near-interface hydrogen interstitial in a-HfO2/ML-MoS2, site in a-HfO2 at 5.4 Å from interface no. 2, bound to 1 O in the +1 state and to 3 Hf in the -1 state / TASK (remark: one site in one model; shallow levels aren't counted) / stable charge across the gap of monolayer MoS2: 1 e
first intermediate in the aqueous cleavage of the Ga-O bond of Ga(OH)2(H2O)-OZn(OH)(H2O)2 (a cluster model of an oxide of In, Ga, Zn or Sn, such as IGZO or ITO) by oxalic acid, 3 further explicit waters, etchant at 1 mol/L, a path on which the metal first binds the new group; at this point: with the bond whole and a new group other than water on the metal / B3LYP-D4/C-PCM / Ga-O distance (bond to the leaving group): 1.867 Å
bixbyite diindium trioxide (Ia-3), indium-site sodium, charge -2, on the In site with 6 O at 2.18 Å, atom: In with 6 O at 2.12 to 2.28 Å, 3.3 Å from the defect / HSE06 ΔSCF on r2SCAN geometries (remark: such values missed their lab check, which had only other elements) / core-level In 3d binding-energy shift (relative to the same site in the perfect crystal): -0.87 eV / core-level In 3d binding-energy shift (relative to the mean over In's sites in the perfect crystal): -0.86 eV
cobalt metal (Fm-3m), N at a vacancy trap site, ferromagnetic state, vacancies in thermal equilibrium, NH3 and H2 partial pressures both 1 bar, provided no compound forms / r2SCAN on rescaled RPBE geometries (remark: not checked against measurements; this functional tends to overestimate metals' moments) / log10 of the solubility in N atoms per host atom (100 °C): -37.1 / log10 of the solubility in N atoms per host atom (400 °C): -19.7 / log10 of the solubility in N atoms per host atom (800 °C): -11.4
interstitial O near the interface of amorphous Al2O3 on amorphous InGaZn4O7, 2.3 Å into the amorphous Al2O3 from interface 2, bonded to 3 Al at charge 0, bonded to 3 Al at charge -2 / HSE06 hybrid DFT (remark: one site in one model; the defect moves or rebonds away from this site) / net spin moment (charge state -1): 1 μB / length of the O atom's shortest bond, to Al (charge state -1): 1.736 Å / intrinsic atomic orbital (IAO) charge of the O atom (charge state -1): -0.91 e / largest Hirshfeld spin of one atom, on O (charge state -1): 0.62 μB
BuSH adsorbed on bare W(110), adsorbed without dissociation, 0.88/nm² / r2SCAN+rVV10 (remark: this method missed its lab check; at best metastable, as a reacted form is lower in r2SCAN+rVV10) / adsorption energy (negative if bound): -2.16 eV
Si-doped tetragonal HfO2 (P42/nmc, 12.5% cation substitution) with dopants sequentially filling adjacent cation planes perpendicular to the a axis of the polar phase, fully relaxed Hf28Si4O64 supercell / r2SCAN+rVV10 (remark: the tetragonal cell is distorted, and is tetragonal only on average) / effective coordination number of Si: 4.0 / mean bond length of Si: 1.657 Å / effective coordination number of Hf: 6.6 / mean bond length of Hf: 2.130 Å / effective coordination number of O: 2.8 / mean bond length of O: 2.009 Å
Cu(100) with 1.0 F/nm² on the terrace, etch step *CuF + *F → CuF2(g) (the Cu is an adatom, and takes F from the terrace), 1.01 nm² surface cell / r2SCAN+rVV10 (remark: not checked against measurements; a higher saddle may lie on the way) / activation barrier: 0.25 eV / reverse barrier (from the adsorbed products): 0.37 eV
hafnium zirconate (Cmmm), tantalum at an interstitial site / HSE06 hybrid DFT (remark: a lower state may be missing; an unsure finite-size correction; a charge may not be stable; this method missed its lab check on levels) / emission width at 300 K (hole capture at charge +4): 0.71 eV
an isolated pair of neutral Zr and Bi atoms, lowest electronic state found, relative to the separate atoms / scalar-relativistic PBE0 (remark: not checked against measurements; lacks spin-orbit coupling, which matters here) / interaction energy (1.8 Å apart): 11.85 eV / interaction energy (2 Å apart): 3.699 eV / interaction energy (2.2 Å apart): -0.350 eV / interaction energy (2.4 Å apart): -1.915 eV
indium gallium zinc oxide (P2/m), complex of indium-site tin and zinc on the gallium site, Ga and Zn ordered in rows, charge +1, spin 1/2, on the In site with 6 O at a mean 2.19 Å, about Cs symmetry, nucleus: In with 6 O at 2.15 to 2.25 Å, 3.14 Å from the atom with the most spin / HSE06 hybrid DFT (remark: the isotropic part lacks core polarization) / principal ¹¹⁵In hyperfine value (smallest in size): -12.9 MHz / principal ¹¹⁵In hyperfine value (middle in size): -13.0 MHz / principal ¹¹⁵In hyperfine value (largest in size): -14.2 MHz
the gas-phase dissociative ionization e⁻ + SnCl3(OCH2CF3) → SnCl2(OCH2CF3)⁺ (rearranged) + Cl + 2 e⁻ / ωB97M-V//ωB97X-D3(BJ) (remark: not checked against measurements) / thermochemical threshold energy at 0 K: 11.71 eV